Calculated properties

the Co2CaP2 (100) surface (space group I4/mmm) (film thickness 7.6 Å) was studied in DFT (LDA), where its workfunction equals 4.36 eV. A 2D slab of In6Te3Se2S was studied in DFT-PBEsol (remark: doubtful), where its EA equals 4.13 eV. Within DFT-PBEsol, the delafossite copper indium oxide (10-10) surface (film thickness 4.8 Å) is found to have a workfunction of 5.48 eV. The (11-20) surface of Ga2Al3PSb4 (space group R3m) (4.2 Å film) was studied in PET-OMat-S (machine-learned potential), where its surface formation energy equals 0.41 J m-2. Ga4CdZnO8 (space group F-43m) was studied in DFT (LDA), where its calculated band gap equals 2.18 eV. ZnSnAs2 (space group R3m) was studied in optB88-vdW, where its density of states within about 0.4 eV of the Fermi energy equals 0.091 states/eV per atom. Within HSE06@PBE, a thin (110)-oriented layer of lithium iodide (LiI) (approximately 11 Å thick, with Cl on the outermost I sites) is found to have a calculated smallest direct gap of 3.772 eV. Within DFT-PBEsol, the Sc4YN5 (100) surface (space group C2/m) (film thickness 4.6 Å) is found to have a workfunction of 3.81 eV. Within WC, the (111) surface of PtIn2 (space group Fm-3m) (14.9 Å film) (remark: doubtful: it includes the strain energy of another functional's geometry) is found to have a surface formation energy of 0.87 J m-2. A sheet of WSSe (space group R3m) (1 layer) was studied in RPBE (remark: doubtful), where its effective mass of electrons equals 0.66 mₑ. Within vdW-DF, the (111) facet of vacancy-ordered double perovskite rubidium hexachloropalladate(IV) (film thickness 17.1 Å) is found to have an EA of 5.29 eV. A sheet of Pt3SeS5 was studied in PW91 (remark: doubtful), where its EA equals 4.77 eV. Within DFT-PBEsol, ordered ZnS0.6Se0.4 (space group C2) is found to have a minimum interatomic distance of 2.322 Å. Within DFT-PBE, a 2D slab of SnTiS2Se2 (space group Cm) (1L) (remark: doubtful) is found to have a workfunction of 5.87 eV. Within PET-OMAD-S (machine-learned potential), InAgKCsCl6 (space group F-43m) is found to have an average volume per atom of 27.5 A^3/atom. Within DFT-PBE, a thin (11-20)-oriented layer of gallium monophosphide (GaP) (~8 Å thick) is found to have an EA of 3.80 eV.